DFT results

Q: What does HSE06 hybrid DFT give for a (100) slab of VNbO5 (P4/nmm, no. 129) (10.2 Å thin film)?
A: The ionization potential is 8.35 eV.